First-principles data

O vacancy near the interface of monoclinic HfO2(001) on amorphous SiO2, 1.7 Å into the monoclinic HfO2 from interface 2, at a site bonded to 3 Hf
functional: HISS
remark: one site in one model; the same calculation in HSE06 missed its lab check
(+1/0) charge transition level above the VBM of monoclinic HfO2: 4.78 eV
(0/-2) charge transition level above the VBM of monoclinic HfO2: 6.32 eV